DFT results

Ta$_{4}$CuNa$_{3}$O$_{12}$ in P4$_{2}$/nmc by DFT-r2SCAN → lattice mismatch strain on Si(001) (best symmetry-preserving match) 0.3 %, smallest commensurate supercell area on Si(001) with at most 2% strain 59 Å², misfit strain for the best simple symmetry-preserving match to Si(001) 0.3 %, in-plane strain for the best simple epitaxial match to the silicon (001) substrate 0.3 %
Rb2K2Ge9 in I4mm by DFT-r2SCAN → lattice mismatch strain on Si(001) (best symmetry-preserving match) 0.5 %, smallest commensurate supercell area on Si(001) with at most 2% strain 59 Å², misfit strain for the best simple symmetry-preserving match to Si(001) 0.5 %, in-plane strain for the best simple epitaxial match to the silicon (001) substrate 0.5 %
α-Zn3P2 in P42/nmc by DFT-r2SCAN → lattice mismatch strain on Si(001) (best symmetry-preserving match) 4.1 %, smallest commensurate supercell area on Si(001) with at most 2% strain 133 Å², misfit strain for the best simple symmetry-preserving match to Si(001) 4.1 %, in-plane strain for the best simple epitaxial match to the silicon (001) substrate 4.1 %
Ga$_{2}$ZnGeP$_{4}$ in I-42m by DFT-r2SCAN → lattice mismatch strain on Si(001) (best symmetry-preserving match) 0.1 %, smallest commensurate supercell area on Si(001) with at most 2% strain 30 Å², misfit strain for the best simple symmetry-preserving match to Si(001) 0.1 %, in-plane strain for the best simple epitaxial match to the silicon (001) substrate 0.1 %